First-principles data

compound	space group	case	functional	result
CoNi$_{7}$	P4/mmm	-	r2SCAN meta-GGA	largest atomic moment 1.98 μB; magnetisation 0.96 T; size of the spin polarisation at Fermi level 75 %; lead of parallel spins over the best other order 42 meV per magnetic atom
Sc2NiPdP2	Pmn21	-	r2SCAN meta-GGA	volume 14.8 Å³/atom
KLaCu$_{2}$As$_{2}$	P$\bar{3}$m1	-	r2SCAN meta-GGA	magnetic moment 0.00 μB/atom
CaHo$_{2}$S$_{4}$	I$\bar{4}$2d	nonmagnetic calculation	DFT (PBE)	shear modulus 37 GPa; Young's modulus 93 GPa
BiGaO$_{3}$	R3c	-	HSE06 hybrid DFT	theoretical band gap 4.25 eV
LiSrGaN$_{2}$	P3m1	-	r2SCAN meta-GGA	magnetic moment 0.00 μB/atom
Cr$_{2}$Fe$_{4}$Ge	R$\bar{3}$m	-	r2SCAN meta-GGA	formation energy 0.11 eV/atom
V$_{2}$Ni$_{3}$Sb$_{3}$	Imm2	-	r²SCAN+rVV10	largest atomic moment 1.18 μB; magnetisation 0.00 T; size of the spin polarisation at Fermi level 0.0 %; lead of parallel spins over the best other order -28 meV per magnetic atom
KMn$_{2}$F$_{7}$	Cmce	-	r²SCAN+U	largest atomic moment 3.16 μB; magnetisation 0.00 T; lead of parallel spins over the best other order -1 meV per magnetic atom
KTiO$_{2}$	R$\bar{3}$m	-	r²SCAN+U	density 3.81 g/cm³; energy above competing phases 5 meV/atom
CaPdPb	P$\bar{6}$2m	-	r2SCAN meta-GGA	theoretical band gap 0.00 eV
HgNiMnO$_{4}$	Imma	-	DFT (PBE)	magnetic moment 0.14 μB/atom